Simulation summary

Crystal & Symmetry & Case & Theory & Remark & Result \\
\hline
rutile O2Sn & #136 & Rh_{Sn} defect, chemical potentials referenced to the elemental phases & r2SCAN with HSE06 band edges & not checked against measurements & defect formation energy E^f for a mid-gap Fermi level 3.41 eV; preferred defect charge q with the electron chemical potential at mid-gap 0.00 e \\
monoclinic As2Se3 & P21/c & B on As's site, on the 4e site with 3 Se neighbours at a mean 2.42 Å, with the pure elements as reservoirs & rev-vdW-DF2 with HSE06 band edges & not checked against measurements & defect formation energy E^f for a mid-gap Fermi level 0.74 eV; preferred defect charge q with the electron chemical potential at mid-gap 0.00 e \\
HfO2 & #137 & Na_{i} defect, chemical potentials referenced to the elemental phases & hybrid DFT (HSE06) & a lower state may be missing; not checked against measurements & defect formation energy E^f for a mid-gap Fermi level 1.82 eV; preferred defect charge q with the electron chemical potential at mid-gap 1 e; defect formation energy at the valence band maximum (q = +1) -1.33 eV \\
2H-WS2 & P63/mmc & interstitial As, with the pure elements as reservoirs & rev-vdW-DF2 with HSE06 band edges & a lower state may be missing; not checked against measurements & defect formation energy E^f for a mid-gap Fermi level 4.64 eV; preferred defect charge q with the electron chemical potential at mid-gap -1 e \\
LiNbO3-type LiO3Ta & - & Mg_{Li} defect, chemical potentials referenced to the elemental phases & hybrid DFT (HSE06) & not checked against measurements & defect formation energy E^f for a mid-gap Fermi level -1.75 eV; preferred defect charge q with the electron chemical potential at mid-gap 1 e; defect formation energy at the valence band maximum (q = +1) -4.49 eV; defect formation energy at the valence band maximum (q = 0) 0.76 eV \\
alpha-As2Te3 & #12 & Li_{i} defect, chemical potentials referenced to the elemental phases & hybrid DFT (HSE06) & a lower state may be missing; not checked against measurements & defect formation energy E^f for a mid-gap Fermi level -1.21 eV; preferred defect charge q with the electron chemical potential at mid-gap 1 e; defect formation energy at the valence band maximum (q = +1) -1.59 eV \\
zinc-blende ZnSe & F-43m & interstitial Fe, with the pure elements as reservoirs & r2SCAN with HSE06 band edges & a lower state may be missing; not checked against measurements & defect formation energy E^f for a mid-gap Fermi level 2.25 eV; preferred defect charge q with the electron chemical potential at mid-gap 1 e \\
zinc-blende InAs & F-43m & Sn on In's site, with the pure elements as reservoirs & hybrid DFT (HSE06) & not checked against measurements & defect formation energy E^f for a mid-gap Fermi level 0.18 eV; preferred defect charge q with the electron chemical potential at mid-gap 1 e; defect formation energy at the valence band maximum (q = +1) -0.03 eV \\
beta-CSi & - & Mn_{Si} defect, chemical potentials referenced to the elemental phases & r2SCAN with HSE06 band edges & not checked against measurements & defect formation energy E^f for a mid-gap Fermi level 2.38 eV; preferred defect charge q with the electron chemical potential at mid-gap 1 e \\
AlN & - & Ce_{Al} defect, chemical potentials referenced to the elemental phases & rev-vdW-DF2 with HSE06 band edges & not converged with the cell's size; not checked against measurements & defect formation energy E^f for a mid-gap Fermi level 3.15 eV; preferred defect charge q with the electron chemical potential at mid-gap 1 e \\
cubic diamond (C) & - & Be_{C} defect, chemical potentials referenced to the elemental phases & hybrid DFT (HSE06) & not checked against measurements & defect formation energy E^f for a mid-gap Fermi level 3.70 eV; preferred defect charge q with the electron chemical potential at mid-gap -2 e; defect formation energy at the valence band maximum (q = +1) 5.47 eV; defect formation energy at the valence band maximum (q = 0) 5.91 eV; defect formation energy at the valence band maximum (q = -1) 6.85 eV; defect formation energy at the valence band maximum (q = -2) 9.00 eV \\
hafnon (HfO4Si) & - & C_{Si} defect, chemical potentials referenced to the elemental phases & hybrid DFT (HSE06) & not checked against measurements & defect formation energy E^f for a mid-gap Fermi level 6.12 eV; preferred defect charge q with the electron chemical potential at mid-gap 0.00 e; defect formation energy at the valence band maximum (q = 0) 6.12 eV; defect formation energy at the valence band maximum (q = -2) 17.34 eV \\
fluorite CaF2 & - & O_{F} defect, chemical potentials referenced to the elemental phases & hybrid DFT (HSE06) & not checked against measurements & defect formation energy E^f for a mid-gap Fermi level 3.85 eV; preferred defect charge q with the electron chemical potential at mid-gap -1 e; defect formation energy at the valence band maximum (q = +2) 1.35 eV; defect formation energy at the valence band maximum (q = +1) 2.23 eV; defect formation energy at the valence band maximum (q = 0) 4.39 eV; defect formation energy at the valence band maximum (q = -1) 8.58 eV \\
alpha-GeSe & #62 & C_{i} defect, chemical potentials referenced to the elemental phases & r2SCAN+rVV10 with HSE06 band edges & a lower state may be missing; not checked against measurements & defect formation energy E^f for a mid-gap Fermi level 3.34 eV; preferred defect charge q with the electron chemical potential at mid-gap -2 e \\
GaInO4Zn & #160 & Na_{In} defect, chemical potentials referenced to the elemental phases & rev-vdW-DF2 with HSE06 band edges & not checked against measurements & defect formation energy E^f for a mid-gap Fermi level 3.45 eV; preferred defect charge q with the electron chemical potential at mid-gap -2 e \\
Al7N8Sc & #8 & Mg_{i} defect, ordered alloy, chemical potentials referenced to the elemental phases & r2SCAN with HSE06 band edges & a lower state may be missing; not checked against measurements & defect formation energy E^f for a mid-gap Fermi level 2.75 eV; preferred defect charge q with the electron chemical potential at mid-gap 2 e \\